DFT results

crystal, space group, system, method, remark, result
α-cristobalite SiO2(101) with 4.9 NH2 per nm², -, "band of the scissor of NH2 bonded to Si (one mode per cell) at the reacting site after the step N-H* + Hf(NEtMe)4 → N-Hf(NEtMe)3* + HNEtMe, 1.6 nm² cell", r2SCAN+rVV10, one of several forms of this termination; the product may have lower forms, share of the assigned vibration in the band 80 %
dimer-reconstructed Si(100)-(2×1) surface with each dimer atom capped by one H, -, "etch step (*Si)2(*SiH)SiF + HF(g) → (*Si)2SiF2 + *SiH2 (HF breaking the Si-Si dimer bond), 1.18 nm² cell", RPBE//r2SCAN+rVV10, r2SCAN+rVV10 missed its lab check on barriers, reaction barrier with respect to the adsorbed reactant 1.48 eV; TS energy relative to separated reactants 1.42 eV; energy barrier for the back reaction 2.38 eV
monoclinic hafnium(IV) oxide, "P21/c, #14", "silicon–vacancy complex (Si_Hf–V_O), charge -2, on the O site with 3 Hf at 2.04 to 2.14 Å, atom: Si with 2 O at 1.76 to 1.79 Å and 1 Hf at 2.81 Å, part of the defect", r2SCAN ΔSCF, such values missed their lab check; the frozen core may make Si's shifts 10 to 20% too large, Si 2p XPS chemical shift vs. Si on the Hf site (q = 0) -4.30 eV; initial-state contribution to the Si 2p core-level shift relative to substitutional Si on the Hf site in charge state 0 -3.30 eV; final-state screening term in ΔEB(Si 2p) relative to Si_Hf(q = 0) -1.00 eV
amorphous InGaZnO4, -, "O atom (neighbours Ga at 1.86 Å (which has 4 O), Zn at 1.98 Å (4 O), Zn at 2.24 Å (4 O), In at 2.25 Å (5 O); 2.43 Å from the defect) at an O vacancy (charge +2; the missing O was bonded to 2 In, 1 Ga and 1 Zn; nearest metals Ga at 2.1 Å, In at 2.4 Å, Zn at 2.6 Å, In at 2.8 Å and Zn at 3.2 Å)", LAK on r2SCAN geometries, such values missed their lab check; a learned potential made the glass; includes a lasting rearrangement of the glass, C_Q(¹⁷O) 2.48 MHz; EFG tensor asymmetry 0.65
amorphous Si3N4 with 4.3 NH2 and 4.3 NH per nm², -, "reaction N-H* + HfCp(NMe2)3 → N-Hf(C5H5)(NMe2)2* + HNMe2 (HfCp(NMe2)3 = (cyclopentadienyl)tris(dimethylamido)hafnium) at a full inhibitor layer of butyltrihydroxysilane (bound by Si(nBu)(OH)3 + NH2* → SiC4H11O3* + NH3; 3.4 per nm²), less one molecule per cell,, 1.16 nm² cell", r2SCAN+rVV10, not checked against measurements; an unconfirmed saddle; its edge-sharing tetrahedra may be unusually reactive; one patch of a glass that a learned potential made; the reference layer relaxed to a lower form; the slab has a lower form, "TS energy relative to separated reactants 1.10 eV; energy barrier with respect to the adsorbed state 2.22 eV; ETS(inhibited) − ETS(uninhibited), each at its best site 1.58 eV"
Si27C18O45H54 model of organosilicate glass (SiCOH) with a methyl-to-silicon ratio of 2:3, -, "reaction Si-O + CH3OH → Si-OCH3 + H-O of one molecule with one Si-O bond, at one 1.62 Å bond picked as typical, with the attacked Si bonded to 4 O, and the leaving O to 2 Si at an angle of 139° to the bond", rev-vdW-DF2 on r2SCAN+rVV10 geometries, not checked against measurements; the glass is a bond-switching model, reactant complex energy with respect to the isolated molecule and the empty glass -0.47 eV
"cleavage of hydrogen from surface-bound CH3CNCH3, with CH3NCCH2 and H both staying adsorbed, on RuAl(100) terminated by aluminum", -, -, harmonic transition-state theory on r2SCAN+rVV10//rev-vdW-DF2, the same calculation in rev-vdW-DF2 missed its lab check on barriers, "log10(k1/s⁻¹), forward step, T = 200 °C -3.1; log10(k1/s⁻¹), forward step, T = 300 °C -0.4; log10(k1/s⁻¹), forward step, T = 400 °C 1.5; 300 °C reverse rate constant per site at unit coverages, log10(k/s⁻¹) 3.1"
tetragonal GeSi3, "P-4m2, #115", "copper at the silicon position, an ordered alloy, on the 2g site with 2 Si + 2 Ge neighbours at a mean 2.38 Å", G0W0 from r2SCAN + r2SCAN relaxation energies, less sure for a partly filled d or f shell; a charge may not be stable; not converged with the cell's size; not checked against measurements, charge-state transition level (-1/-2) referenced to the VBM 0.92 eV
interstitial O in amorphous In-Ga-Zn oxide (In:Ga:Zn = 2:3:1), -, "at a site where it rests at charge 0 as a peroxide ion, with O bonded to Ga at 1.89 Å, In at 2.37 Å, and O bonded to Ga at 1.94 Å, In at 2.20 Å", r2SCAN meta-GGA, "a learned potential made the glass; not checked against measurements, and a related check on crystals missed; a single hole may be bound too weakly; one site in one model", effective two-electron correlation energy (U_eff) -0.48 eV
CpH adsorbed on bare Ir(111), -, "coverage 0.98 per nm², intact", vdW-DF2, the same calculation in r2SCAN+rVV10 missed its lab check, "energy of adsorption, negative when adsorption is favorable -0.96 eV"
reactant complex of the gas-phase reaction Hf(CH3O)(MeCp)2(CH3) + C6H5OH → Hf(OC6H5)(CH3O)(MeCp)(CH3) + MeCpH, -, "singlet; second reactant: a molecular model of a phenolic hydroxyl; surface modeled: an oxidised carbon mask, or a resist; MeCpH: 1-methylcyclopentadiene", r2SCAN-D4//ωB97X-D3(BJ), not checked against measurements, ΔH(298 K) relative to separated reactants -40.4 kJ mol⁻¹
4H-carborundum, -, "vacancy on the C sublattice, 4H polytype, quasi-cubic (k) C site, charge +2, no free-carrier scattering, averaged over directions", r2SCAN + T-matrix and Boltzmann transport, "this method missed its lab check on dopants that give free carriers; the defect's scattering is probably a little low; rough, as it's largely extrapolated to long waves; a lower structure may have been missed; this charge state may not be the stable one", κL at 300 K with 1 × 10²¹ defects/cm³ 78.0 W m-1 K-1
wurtzite AlN with Sb on 16.7% of the cation sites, -, "stress-free, one quasi-random Al40Sb8N48 cell", DFT-LDA, "the gap is narrow, which makes responses unsure", open-circuit longitudinal sound velocity along the c axis 8.74 km s⁻¹
gas-phase dissociation TeH(OSiMe3) → TeH + OSiMe3, -, -, r2SCAN-D4//ωB97X-D3(BJ), not checked against measurements, BDE(0 K) 2.45 eV
reaction WO(OH)* + H* → WO* + H2O* on Si-terminated tetragonal WSi2(112), -, -, RPBE//rev-vdW-DF2, this method puts whole depositions too far uphill, reaction energy at infinite separation of the adsorbed species 1.06 eV
amorphous indium-gallium oxide (1:1 In:Ga), -, "O atom (bonded to 2 In and 1 Ga; to 3 In and 1 Ga without the defect; 1.61 Å from the defect) at interstitial H (charge -1; as a hydroxyl; nearest metals Ga at 2.6 Å, In at 2.6 Å, In at 2.6 Å, In at 2.7 Å and In at 3.2 Å)", LAK on r2SCAN geometries, "such values missed their lab check; a learned potential made the glass; it may ionize in a larger cell; metals trap two of the electrons, and in HSE06 such forms are almost never as stable as charge +1", C_Q(¹⁷O) 3.20 MHz